- Si–O bond cleavage in Si(OSiH3)2(OCH3)-OSiH3 (a cluster model of SiO2) by OH⁻ in aqueous solution, microsolvated by 3 extra waters, 1 mol/L etchant, associative route: r²SCAN-D4/SMD//B3LYP-D4 (remark: this method missed its lab check; the change with temperature is unreliable) log10 of the reaction rate per bond in 1/s from the Eyring equation at 80 °C with 1 M etchant 3.6
- the reactant complex of the gas-phase abstraction Rh(MeCp)(chd) + H → Rh(cyclo[C(CH2)CHCHCHCH])(chd) + H2, doublet; chd: 1,3-cyclohexadiene: PW6B95-D3(BJ)//ωB97X-D3(BJ) (remark: not checked against measurements) 298 K enthalpy referenced to the isolated reactants -105.5 kJ mol⁻¹
- gas-phase ion-pair formation e⁻ + SnH(NMe2)2 → Sn(NMe2)2⁺ + H⁻ + e⁻: B2GP-PLYP-D3(BJ)//ωB97X-D3(BJ) (remark: not checked against measurements) thermochemical threshold at 0 K 7.58 eV
- aqueous conversion of [In(C2H3O2)(OH)(H2O)4]⁺ (octahedral, singlet, ligand bound by 1 carboxyl O) to [In(C2H3O2)(OH)(H2O)4]⁺ (pentagonal bipyramidal, singlet, ligand bound by 2 carboxyl O), ligand, in any protonation state: acetate: r²SCAN-D4/SMD//B3LYP-D4 with no outer waters (remark: not checked against measurements) standard Gibbs free energy change at 25 °C 3.8 kJ mol⁻¹